Calculated properties

## the gas-phase reaction Mo2I8 → 2 MoI4
RPBE//PBE0-D3(BJ) results
remark: not checked against measurements; a ground state's spin is unsure
ΔH_298 of dissociation: -27.7 kJ/mol

## gas-phase reaction Mo(NtBu)2H(StBu) → Mo(NtBu)2 + tBuSH
transition-state theory on PBE0-D3(BJ) results
remark: not checked against measurements; the saddle lies below the separated products; a ground state's spin is unsure; the products need a change of spin
log10 of the high-pressure-limit unimolecular rate constant k∞ in s⁻¹ at 200 °C: -12.0
log10 of the high-pressure-limit unimolecular rate constant k∞ in s⁻¹ at 300 °C: -6.3
log10 of the high-pressure-limit unimolecular rate constant k∞ in s⁻¹ at 400 °C: -2.3

## clean Ru(0001), reaction [C6H17N2Si]* + HfCp(NMe2)3 → NMe2* + [C6H17N2Si]Hf(C5H5)(NMe2)2* (HfCp(NMe2)3 = (cyclopentadienyl)tris(dimethylamido)hafnium) at a full inhibitor layer of bis(dimethylamino)dimethylsilane (bound by SiMe2(NMe2)2 → SiC6H17N2* + ½ H2; 1.9 per nm²), 1.57 nm² cell, gas at 10 Pa
transition-state theory on r2SCAN+rVV10 results
remark: not checked against measurements; a structure isn't fully relaxed; from a constrained structure, not a true saddle; with estimated vibrations
log10 of the first-order pre-exponential factor for reaction of the adsorbed species in s⁻¹ at 250 °C: 8.4
lg(k/s⁻¹) for the reaction starting from the adsorbed state, 250 °C: -21.5

## face-centered cubic Ir, Pt-vacancy complex, in the lowest form on its migration path
DFT (r2SCAN) results
remark: the same calculation in PBEsol missed its lab check
lowest eigenvalue of the elastic dipole tensor (positive for lattice expansion): -10.6 eV
intermediate eigenvalue of the elastic dipole tensor (positive for lattice expansion): -10.2 eV
largest principal value of the elastic dipole tensor (positive for lattice expansion): -10.1 eV

## monoclinic InGaZnO$_{4}$ (space group P2/m, #10), Ir substituting for Ga, with its cations ordered, net spin 1 μB at charge +1 and 2 μB at charge 0
DFT (r2SCAN) results
remark: from an extrapolated curve; such barriers missed their lab check, and real ones can be far lower
Marcus electron-capture barrier, q = +1: 0.09 eV
non-radiative hole-capture barrier by Marcus theory, starting from charge state 0: 0.04 eV

## *CH$_{3}$C(O)O → *CH$_{2}$C(O)O + *H over Cu(111)
r2SCAN+rVV10//rev-vdW-DF2 results
remark: not checked against measurements
reaction energy with each species adsorbed separately: 0.90 eV

## free pair of neutral nitrogen and silicon atoms, lowest electronic state found, head-on collision, by centre-of-mass energy
scalar-relativistic ωB97M-V results
remark: not checked against measurements; the basis may hold a barely bound electron too tightly
minimum interatomic separation R$_{min}$ in a collision at 3000 eV: 0.1746 Å

## NaTl-type LiIn, r2SCAN structure
DFT (PBEsol) results
remark: the lattice has imaginary phonons at 295 K in one or more functionals
areal ballistic conductance for transport normal to the (001) plane: 0.234 ×10¹⁵ S/m²
areal ballistic conductance for transport normal to the (110) plane: 0.230 ×10¹⁵ S/m²
areal ballistic conductance for transport normal to the (111) plane: 0.225 ×10¹⁵ S/m²

## tetragonal YCo$_{2}$Si$_{2}$ (space group I4/mmm, #139), averaged over orientations, single crystal with fully diffuse surfaces
r2SCAN + a Boltzmann size-effect model results
remark: not checked against measurements; its bulk resistivity comes from a calculation that missed its lab check
electrical resistivity as a 5 nm thin film at 295 K: 28.9 μΩ-cm
electrical resistivity as a 10 nm thin film at 295 K: 21.5 μΩ-cm
electrical resistivity as a 20 nm thin film at 295 K: 17.4 μΩ-cm
electrical resistivity as a 50 nm thin film at 295 K: 15.0 μΩ-cm

## gaseous ZnEt(NEtMe), name: ethyl(ethylmethylamido)zinc
ωB97M-V//ωB97X-D3(BJ) results
remark: not checked against measurements; the ion is at best metastable
adiabatic electron affinity EA_ad: -0.36 eV
vertical detachment energy (VDE) of the anion: 0.35 eV

## the CsCl-type RuAl(110) / 7.9 B atoms per nm² / CsCl-type RuAl(110) junction, listed from the bottom up, close-packed rows parallel
RPBE results
remark: the same calculation in r2SCAN missed its lab check; an idealized interface
W$_{sep}$,min: 3.85 J/m2

## Ge-I, Ga on a lattice site, charge -1, no free-carrier scattering, 1e20 defects/cm³
r2SCAN + T-matrix and Boltzmann transport results
remark: this method missed its lab check on dopants that give free carriers
mean phonon-defect scattering rate at 0.5 THz (mass perturbation only): 1.8e-05 ns⁻¹
mean phonon-defect scattering rate at 1 THz (mass perturbation only): 0.00032 ns⁻¹
mean phonon-defect scattering rate at 1.5 THz (mass perturbation only): 0.0022 ns⁻¹
mean phonon-defect scattering rate at 2 THz (mass perturbation only): 0.018 ns⁻¹
mean phonon-defect scattering rate at 3 THz (mass perturbation only): 0.057 ns⁻¹
mean phonon-defect scattering rate at 4 THz (mass perturbation only): 0.026 ns⁻¹

## c-Si, complex of Fe in an interstitial position and H in an interstitial position, charge +1, spin 1, about Cs symmetry, nucleus: Si with 4 Si at 2.34 to 2.53 Å and 1 Fe at 2.35 Å, 2.35 Å from the atom with the most spin
DD-PBE0 on HSE06 geometries results
remark: rough, as it's sensitive to the k-mesh; the isotropic part lacks core polarization
isotropic hyperfine constant a(²⁹Si): 16.4 MHz
b(²⁹Si) (A∥ = a + 2b): 2.09 MHz

## In-Zn-O in the amorphous phase (In:Zn at. ratio 1:5), O atom (bonded to 1 In and 3 Zn; 3.82 Å from the defect) at an O vacancy holding one H (charge +1; as H on metal; the missing O was bonded to 1 In and 3 Zn; nearest metals Zn at 1.9 Å, Zn at 2.0 Å, In at 2.4 Å, Zn at 2.8 Å and Zn at 3.1 Å)
DFT (r2SCAN) results
remark: not checked against measurements; a learned potential made the glass; without the cell's charged background, about 0.2 eV higher per unit of positive charge; with the core hole its sign may differ
initial-state ΔBE(O 1s) vs. the O mean in the defect-free film: 0.41 eV
initial-state chemical shift of the O 1s XPS binding energy from the same atom's defect-free value: 0.05 eV

## gaseous SbH2(NEtMe)
PBE0-D3(BJ) results
μ: 0.68 D
HOMO level: -6.23 eV
theoretical E$_{gap}$ (HOMO-LUMO): 5.62 eV
ZPVE: 324.9 kJ/mol
molar entropy under standard conditions of pressure, 298 K: 373 J/(mol K)
harmonic frequency of the strongest IR band: 1872 cm-1

## rock salt AlN with Ca on 16.7% of the cation sites and Ta on 8.33% of the cation sites, stress-free, one quasi-random Al36Ca8Ta4N48 cell
HSE06 on r2SCAN+rVV10 geometries results
remark: not checked against measurements
VBM relative to wurtzite, aligned at the anions: -0.07 eV
conduction band minimum relative to that of the wurtzite phase, anion-aligned: -0.40 eV